At the r2SCAN level, HfGe3 (I4/mmm) shows a calculated density of 8.947 g/cc, a mean nearest-neighbour (NN) spacing of 2.713 Å, a length of lattice vector a of 3.789 Å, a lattice parameter c of 20.50 Å and a mean distance d_avg of the 12 nearest atoms from the Ge site of 3.028 Å.